| Crystal | Symmetry | Method | Remark | Mixing energy relative to Nb3S and Nb3Se in the Pm-3n structure [meV/atom] |
|---|---|---|---|---|
| ordered Nb3Se0.75S0.25 | Fm-3 | HSE06 hybrid DFT | doubtful: it includes the strain energy of another functional's geometry | 3.463 |